Simulation summary

* LuSi (space group Cmcm), 0.2 at.% excess Lu: PBEsol + transition-state theory with r2SCAN vibrations (remark: the same calculation in r2SCAN missed its lab check on diffusion in compounds; a lower path may exist) diffusion activation energy Q of Si along [100] for net transport, not tracer diffusion, at 300 °C 3.61 eV, log10 of the mass-transport (non-tracer) diffusion coefficient of Si along the a axis in cm²/s at 100 °C -50.9, log10 of the mass-transport (non-tracer) diffusion coefficient of Si along the a axis in cm²/s at 300 °C -33.9, log10 of the mass-transport (non-tracer) diffusion coefficient of Si along the a axis in cm²/s at 400 °C -29.2
* 2H-WS2, barium substitutional on tungsten (BaW): hybrid DFT (HSE06) (remark: not converged with the cell's size) (0/−) defect level above the top of the valence band 0.34 eV, (0/−) defect level below the bottom of the conduction band 1.25 eV, (−/2−) defect level above the top of the valence band 1.17 eV, (−/2−) defect level below the bottom of the conduction band 0.42 eV
* a free-standing (010) film of 6 cation layers cut from brookite (Pbca) TiO2, indexed on a 9.2 × 5.4 × 5.1 Å cell, bare: r2SCAN+rVV10 (remark: not checked against measurements; the k-mesh can miss a band edge) ionization energy averaged over both surfaces 7.58 eV, E_vac − E_CBM averaged over both faces 4.49 eV, calculated band gap (counting any surface states) 3.09 eV
* a-Al2O3 (7.2 OH/nm²), reaction O-H* + MoO2Cl2 → O-MoO2Cl* + HCl at a full inhibitor layer of butylamine (bound by BuNH2 + OH* → C4H10N* + H2O; 3.6 per nm²), less one molecule per cell,, in-plane cell area 1.11 nm²: optB88-vdW//r2SCAN+rVV10 (remark: not checked against measurements; an unconfirmed saddle; one patch of a glass that a learned potential made; the slab has a lower form) E_TS relative to the separated reactants -0.55 eV, barrier height measured from the adsorbed state 0.69 eV
* 4H-SiC, indium substitutional on silicon (InSi), 4H polytype, charge -1, on the Si site with 4 C at 1.89 to 1.90 Å, atom: C with 3 Si at 1.83 Å and 1 In at 2.12 Å, 2.1 Å from the defect: r2SCAN ΔSCF (remark: such values missed their lab check) C 1s core-level shift relative to the same site in the perfect crystal -1.07 eV, C 1s core-level binding energy shift relative to the average over C sites in the perfect crystal -1.04 eV, initial-state contribution to the C 1s core-level shift relative to the same site in the perfect crystal -0.96 eV, final-state relaxation contribution to the C 1s BE shift from the perfect-lattice value at the same site -0.11 eV
* one H sitting in an O vacancy of amorphous Ga-Zn oxide having Ga:Zn = 1:5, charge +1, H coordinated by Ga at 1.65 Å and Zn at 1.79 Å, nearest-neighbour O of H at 2.83 Å: DFT (r2SCAN) (remark: a learned potential made the glass; this method's wavenumbers just missed their lab check) wavenumber of the stiffest harmonic H mode 1655 cm⁻¹, Q_B(H) -0.45 e
* isolated neutral Ar–Nb diatomic system, lowest state found, referenced to the free atoms: scalar-relativistic LDA (remark: not checked against measurements) pair interaction energy at an interatomic distance of 1.2 Å 54.97 eV, pair interaction energy at an interatomic distance of 1.3 Å 36.72 eV, pair interaction energy at an interatomic distance of 1.4 Å 24.66 eV, pair interaction energy at an interatomic distance of 1.5 Å 16.52 eV, pair interaction energy at an interatomic distance of 1.6 Å 10.99 eV, pair interaction energy at an interatomic distance of 1.8 Å 4.420 eV
* polar orthorhombic ZrO2 (space group Pca2_1) with 12.5% of the cations replaced by Y and 6.25% of the anions replaced by F, σ = 0, one Zr28Y4O60F4 SQS supercell, coherent polarization reversal with polar/spacer layer exchange: HSE06 on r2SCAN+rVV10 geometries (remark: not checked against measurements) polarization switching barrier 76.3 meV per formula unit
* initially bare α-quartz SiO2(0001), closed by siloxane bridges, after adsorbing 4.9 HCl per nm², 1.44 nm² cell: r2SCAN+rVV10 (remark: a rebuilt layer, which a real surface needn't reach) pre-modification mean Bader charge of surface O that becomes bonded to 1 added H -1.67 e, avg. Bader partial charge, surface O carrying 1 added H, after modification -1.47 e, initial mean bond distance to back-bonded Si neighbors, intact bonds, for surface O that takes up 1 added H 1.609 angstrom, mean bond distance from surface O carrying 1 added H to its back-bonded Si neighbours, intact bonds, after modification 1.604 angstrom
* the gas-phase dissociation CF3CH2CH3 → CF3CH2 + CH3, parent molecule: 1,1,1-trifluoropropane: B2GP-PLYP-D3(BJ)//ωB97X-D3(BJ) (remark: not checked against measurements) bond dissociation energy at 0 K 3.88 eV
* gaseous Ti(O)H2, name: dihydridooxotitanium: ωB97X-D3(BJ) harmonic vibrational wavenumber (mode 1 of 6, in increasing order) 394 cm⁻¹, harmonic vibrational wavenumber (mode 2 of 6, in increasing order) 537 cm⁻¹, harmonic vibrational wavenumber (mode 3 of 6, in increasing order) 648 cm⁻¹, harmonic vibrational wavenumber (mode 4 of 6, in increasing order) 1136 cm⁻¹, harmonic vibrational wavenumber (mode 5 of 6, in increasing order) 1719 cm⁻¹, harmonic vibrational wavenumber (mode 6 of 6, in increasing order) 1773 cm⁻¹
* (10-14) MgCl2, reaction Mg(CH3CN)2* + 2 Cl* → Mg vacancy + MgCl2(CH3CN)2(g) at a top Mg atom (originally bonded to 5 Cl), 1.56 nm² slab cell: HSE06-D3(BJ)//r2SCAN+rVV10 (remark: not checked against measurements; a state may be metastable) E_des of the etch product 3.06 eV
* CCCC* → CCC* + C* on Si-terminated tetragonal WSi2(112): rev-vdW-DF2 (remark: not checked against measurements; the surface itself rearranges) ΔE_rxn (species adsorbed separately) 0.29 eV
* elementary step *Al(CH3CH(CH2)CH3)2Cl → *Al(CH3CH(CH2)CH3)Cl + *CH3CH(CH2)CH3 over the Al–Rh-terminated RhAl (110) facet: RPBE//rev-vdW-DF2 (remark: an adsorbate has partly split) forward barrier E_a,fwd, referenced to the adsorbed reactant 0.24 eV
* EI fragmentation of gaseous Mg(OAc) to Mg⁺ (Mg(OAc) + e⁻ → Mg⁺ + OAc + 2e⁻): B2GP-PLYP-D3(BJ)//ωB97X-D3(BJ) (remark: not checked against measurements) thermochemical threshold E_th(0 K) 11.18 eV
* free-standing HfO2 slab (parent phase: monoclinic P21/c, orientation: (111), cation layers: 5), 2 O replaced by NH on each surface per 49 Å² cell: r2SCAN+rVV10 (remark: not checked against measurements) ⟨q_Bader⟩ of cations in cation layer 1 (surface layer = 1, average of both faces) 2.58 e, ⟨q_Bader⟩ of cations in cation layer 2 (surface layer = 1, average of both faces) 2.64 e, ⟨q_Bader⟩ of cations in cation layer 3 (surface layer = 1, average of both faces) 2.65 e
* the reaction HCl* → Cl* + H* on Al-terminated θ-CuAl2(001) precovered with 9.6 Cl per nm², 1.46 nm² cell: RPBE//rev-vdW-DF2 (remark: the layer has a lower arrangement that the search missed; the surface itself rearranges; may include a further rebuilding of the surface; the clean surface's value is doubtful) change in apparent activation energy relative to the clean surface, both measured from the gas phase 0.86 eV
* ZnO, nitrogen substitutional on oxygen complexed with a silicon substitutional on zinc (NO–SiZn), charge +1, atom: N with 1 Si at 1.69 Å and 3 Zn at 1.99 Å, part of the defect: PBEsol ΔSCF on r2SCAN geometries (remark: such values missed their lab check) N 1s core-level shift with respect to N_O in the -1 charge state 1.74 eV
* wurtzite Al0.67Sc0.33N with Y on 8.33% of the cation sites, (0001) film at 0% biaxial strain, one quasi-random Al28Sc16Y4N48 cell: r2SCAN+rVV10 N effective coordination number 3.7, d_mean(N), bond length 1.970 angstrom
* one chlorine atom introduced into the amorphous WN structure, in one cell, at the most stable site, with nearby atoms W 2.40, W 2.40, N 2.52, N 2.68, W 3.05 Å away: DFT (r2SCAN) (remark: a most stable site has a host atom moved to another place, and a lower one may have been missed; a learned potential made the glass) partial charge on chlorine from Bader analysis -0.62 e, approximate partial atomic volume of chlorine 12.0 Å3, maximum host-atom displacement (W atom) 1.59 angstrom
* t-HfO2:Ca (P42/nmc) with 3.12% Ca on the cation sublattice and 1.56% charge-compensating V_O on the O sublattice, +2% biaxial strain relative to the polar phase's (111) plane, lowest-energy orientation for this phase, one Hf31CaO63 SQS cell: DFT (r2SCAN) (remark: the same calculation in r2SCAN+rVV10 missed its lab check; the tetragonal cell is distorted, and is tetragonal only on average) relative energy (polar Pca2_1 film = 0) 31.4 meV per formula unit
* gas-phase dissociation hfac⁺ (rearranged) → CF3C(O)CHCO + CF3⁺, parent molecule: the neutral radical of the hexafluoroacetylacetonato ligand: ωB97M-V//ωB97X-D3(BJ) (remark: not checked against measurements; the ion is at best metastable) dissociation energy D_0 -0.07 eV
* wurtzite ZnO co-doped with Na (16.7% of cation sites) and Al (16.7% of cation sites), zero stress, single Zn32Na8Al8O48 SQS, lowest-energy unconstrained switching path found, 48 f.u. reversed: HSE06 on r2SCAN+rVV10 geometries calculated band gap (at the transition state) 2.26 eV
* gas-phase reaction Mo(CO)5(SMe2) → Mo(CO)4(SMe2) + CO: a collision-limit estimate on PBE0-D3(BJ) (remark: not checked against measurements) upper-limit estimate of log10(k_∞ / s⁻¹) at T = 200 °C 0.4, upper-limit estimate of log10(k_∞ / s⁻¹) at T = 300 °C 3.5, upper-limit estimate of log10(k_∞ / s⁻¹) at T = 400 °C 5.7
* the aqueous cleavage of the Sc-N bond of Sc(OH)2(H2O)-NHSc(OH)2(H2O) (a cluster model of ScN) by acid hydrolysis with H3O⁺, 3 further explicit waters, etchant at 1 mol/L, hydrolysis: LC-ωPBE-D3(BJ)/SMD//B3LYP-D4 (remark: this method missed its lab check; includes the metal's uptake of water; the metal may hold too few waters; forms with a further bridge, which can be much lower, were left out) Gibbs free energy of the reactant complex relative to the separated reactants at 25 °C -99.8 kJ/mol, Gibbs energy of the transition state relative to the separated reactants (Sc-N breaks and H transfer, 25 °C) -39.8 kJ/mol, product-complex free energy at 25 °C, referenced to the free reactants -142.0 kJ/mol
* Au/1H-TaS2 monolayer with one upper-face S monovacancy (one Au atom, no substrate): rev-vdW-DF2 (remark: not checked against measurements) penetration barrier from above, relative to the landing site 4.15 eV, out-of-plane diffusion barrier across the sheet from the bottom side, from the landing site 4.15 eV
* an O vacancy in amorphous Ga2O3, 180-atom sample no. 8: r2SCAN + transition-state theory (remark: a learned potential made the glass; not checked against measurements) log D (base 10, D in cm²/s) at 100 °C with E_F pinned at the CBM and trapping in the 0 charge state -31.3, log D (base 10, D in cm²/s) at 200 °C with E_F pinned at the CBM and trapping in the 0 charge state -24.9, log D (base 10, D in cm²/s) at 300 °C with E_F pinned at the CBM and trapping in the 0 charge state -20.8, log D (base 10, D in cm²/s) at 400 °C with E_F pinned at the CBM and trapping in the 0 charge state -17.9
* F on O's site in a stack of monoclinic HfO2(010) between W(110) electrodes, 9.7 angstrom from the electrode's outer atomic plane at interface no. 1, inside monoclinic HfO2, bonding partners 3 Hf, 9.4×10¹³ per square centimetre: LAK (remark: one site in one model; not checked against measurements) E^f at E_F of the metal electrode, vs. F2 and O2 molecules 0.32 eV
* amorphous InGaZnO4, Zn atom (bonded to 5 O; 3.89 Å from the defect) at an O vacancy holding one H (charge +1; as H on metal; the missing O was bonded to 1 In, 1 Ga and 2 Zn; nearest metals Zn at 2.1 Å, Ga at 2.1 Å, In at 2.1 Å, Zn at 2.3 Å and Zn at 3.3 Å): HSE06 on r2SCAN geometries (remark: such values missed their lab check; a learned potential made the glass) ⁶⁷Zn quadrupolar coupling constant C_Q -17.3 MHz
* TaN(100) (cubic, clean, distorted), C atom (in C4F6; bonded to F and 2 C; one of 2 alike) of reacted octafluorocyclobutane (split into C4F6 (on Ta) and 2 × F (on Ta)), at a coverage of 0.65/nm²: RPBE ΔSCF on r2SCAN+rVV10 geometries (remark: its lab check passed, but had no case like this; the thin slab distorts; the surface is metastable, as it has a lower form; the slab is probably too thin, so it may be 0.4 eV off; other products may be lower) E_B(C 1s) (E_F = 0, calibrated to one experimental line) 287.65 eV
* gaseous AlMe(NMe2)2, name: bis(dimethylamido)(methyl)aluminium: B2GP-PLYP-D3(BJ)//ωB97X-D3(BJ) (remark: not checked against measurements; the ion is at best metastable) AEA -0.30 eV, negative-ion vertical detachment energy 0.60 eV
* bare Rh(111) facet, reaction N2H4 → NHNH2* + H* (dissociative adsorption), in-plane supercell area 0.99 nm²: r2SCAN+rVV10 (remark: not checked against measurements; r2SCAN+rVV10's magnetism here may be an artefact) ΔE_ads before reaction (negative if bound) -1.72 eV, reaction energy relative to the separated reactants -1.68 eV, energy of the product at the best site found, relative to the separated reactants -2.19 eV